Simulation summary

When a two-dimensional structure of NiGaS2Br2 is calculated with DFT (PBEsol), the net magnetization is 0.01 μ_B/atom.
We ran DFT (PBEsol) on Ti2V2SiGe3 (No. 42) and found that its formation energy is -0.39 eV atom⁻¹.
We ran DFT (PBE) on Ti3C2Si (P63/mmc) and found that its a-axis length is 3.074 Å and its cell length c is 17.74 Å. When it is measured, a = 3.06, c = 17.67 Å (MAX phase).
When a sheet of SnGeS2 (Pmc21) (1 layer) is calculated with DFT-LDA (remark: doubtful), the valence band maximum below the vacuum level is 4.78 eV.
When Te5Se (No. 1) is calculated with DFT (PBE), the mixing enthalpy (reference states: Te and Se, both in space group P3121) is -1.170 meV atom⁻¹.
When the (11-20) face of InAlCTe (No. 160) (3.6 Å slab) is calculated with DFT (PBEsol), the CBM depth below vacuum is 4.14 eV.
When a neutral Al vacancy (6-fold site) in theta-Al2O3 (Al-rich case, periodic cell with 30 atoms) is calculated with r2SCAN+D3(BJ)-ATM (remark: doubtful: it includes the strain energy of another functional's geometry), the formation energy E_f is 13.40 eV.
We ran HSE06 hybrid DFT on MgZnCd2O4 (No. 38) (remark: doubtful: it includes the strain energy of another functional's geometry) and found that its mixing energy relative to MgZn3O4 and MgCd3O4 in the Amm2 structure is 5.432 meV atom⁻¹.
We ran DFT (PBEsol) on the (100) face of In2AlNSb2 (No. 119) (4.1 Å slab) and found that its average nearest-neighbour interatomic distance is 2.364 Å, its geometric slab thickness excluding atomic radii is 4.666 Å and its separation of the closest pair of atoms is 2.047 Å.
When the (11-20) face of ZrMoN2 (No. 187) (4.5 Å slab) is calculated with DFT-LDA, the theoretical Eg is 0.00 eV.
We ran r2SCAN meta-GGA on TiVO4 (No. 26) and found that its net magnetization is 0.17 μ_B/atom.
When Nb at a substitutional site in alpha-Fe (1 out of 32) is calculated with MACE-MPA-0 (machine-learned potential), the ΔE_sub is -0.07 eV.
When InGa2AsP2 (No. 99) is calculated with r2SCAN meta-GGA (remark: doubtful: it includes the strain energy of another functional's geometry), the formation energy is -0.03 eV atom⁻¹.
We ran PBEsol0 on the (110) face of NbP (No. 109) (3.5 Å slab) and found that its electron work function is 4.27 eV.
When Bi on the Te site in cubic CdTe (1 out of 16) is calculated with HSE06 hybrid DFT (remark: doubtful), the theoretical largest eigenvalue gap in the neighborhood of the Fermi level is 0.780 eV, the net spin magnetisation per cell is 1 μB and the maximum spin magnetic moment on a single atom is 0.300 μB. Experimentally, undoped CdTe (F-43m) has a band gap of 1.56 eV (0 K).
We ran DFT (PBE) on P on the Ge site in Si2CGe (No. 160) (25% P substitution) and found that its average DOS within approximately ±0.4 eV of the Fermi level is 0.206 states/eV per atom.